Calculated properties

CuLa₃N (P4/mmm, tetragonal) / LDA (remark: doubtful) / near-Fermi-level density of states (DOS, window half-width ≈ 0.2 eV) 0.741 states/eV per atom
MoPdGa (P-6m2) / PBEsol / near-Fermi-level density of states (DOS, window half-width ≈ 0.2 eV) 1.273 states/eV per atom / avg. Fermi velocity v_F 2.430 10⁵ m/s / direction-averaged Drude plasma frequency 4.672 eV / ab-plane unscreened plasma frequency 4.497 eV / c-axis Drude plasma frequency 5.003 eV / mean ρ_0 × λ over crystal directions 7.852 10⁻¹⁶ Ω m²
MoTa₂Ti (F4̄3m, cubic), cell parameters taken from TiV₂Mo / rSCAN / near-Fermi-level density of states (DOS, window half-width ≈ 0.2 eV) 1.162 states/eV per atom / avg. Fermi velocity v_F 5.604 10⁵ m/s
MoVTi₂N₄ (P6̄m2, hexagonal) / rev-vdW-DF2 / near-Fermi-level density of states (DOS, window half-width ≈ 0.2 eV) 0.579 states/eV per atom
Hf2GaN (P63/mmc) / PBEsol / near-Fermi-level density of states (DOS, window half-width ≈ 0.2 eV) 0.290 states/eV per atom / G_Hill 108.3 GPa / E_Hill 268.5 GPa / C11 310.3 GPa / C12 94.10 GPa / C13 115.1 GPa
LaAu4ZnIn (I-4m2) / r²SCAN / near-Fermi-level density of states (DOS, window half-width ≈ 0.2 eV) 0.357 states/eV per atom
V₃P (Pm3̄n, cubic) / AM05 (remark: doubtful: the average over energy may be far from the value at the Fermi level itself, and can even change the other way) / near-Fermi-level density of states (DOS, window half-width ≈ 0.2 eV) 0.672 states/eV per atom
PdLi₅ (P6̄2m, hexagonal) / LDA / near-Fermi-level density of states (DOS, window half-width ≈ 0.2 eV) 0.338 states/eV per atom